First-principles data

BaRe₄O₁₂ (space group Im3̄m) / DFT-r2SCAN / bulk modulus: 247 GPa